First-principles data

With GGA-PBEsol, we obtain for a sheet of BiSbTe3 (+0.5% biaxial strain in its plane) a VBM depth below vacuum of 5.17 eV.

With HSE03, we obtain for a sheet of PbSe (on the lattice of SnSe) a VBM depth below vacuum of 4.27 eV.

Calculations on a sheet of SnBiSbTe4 (-1.5% biaxial strain in its plane) with GGA-PBE yield a VBM depth below vacuum of 4.90 eV.

Calculations on a sheet of HfSn2SSe5 with GGA-PBE (remark: doubtful) yield a VBM depth below vacuum of 5.95 eV.

Calculations on a sheet of PtSSe with GGA-PBEsol yield a VBM depth below vacuum of 5.87 eV.

Calculations on a sheet of Mo2SSe3 with GGA-PBE (remark: doubtful) yield a VBM depth below vacuum of 5.29 eV.

Calculations on a sheet of PbO with HSE06@PBE yield a VBM depth below vacuum of 5.70 eV.

With HSE06@PBE, we obtain for a sheet of TlI (+2% biaxial strain in its plane) a VBM depth below vacuum of 5.95 eV.

With r2SCAN+rVV10, we obtain for a sheet of Al2SeS a VBM depth below vacuum of 6.21 eV.

With r²SCAN, we obtain for a sheet of Ga2SeS (remark: doubtful) a VBM depth below vacuum of 6.34 eV.

Calculations on a sheet of ZrTiS2Se2 (+2% uniaxial strain in its plane, at right angles to a shortest lattice vector) with r²SCAN yield a VBM depth below vacuum of 5.71 eV.

With GGA-PBEsol, we obtain for a sheet of In3TeSeS a VBM depth below vacuum of 5.61 eV.

With GGA-PBEsol, we obtain for a sheet of ZrPtS2Se2 (+1.5% biaxial strain in its plane) (remark: doubtful) a VBM depth below vacuum of 5.52 eV.

Calculations on a sheet of GeBi2S2Te2 with rSCAN (remark: doubtful) yield a VBM depth below vacuum of 5.37 eV.

With GGA-PBE, we obtain for a sheet of BiSbSe3 (remark: doubtful) a VBM depth below vacuum of 5.65 eV.

Calculations on a sheet of TiSn3S8 (on the lattice of ZrSn3S8) with WC yield a VBM depth below vacuum of 6.59 eV.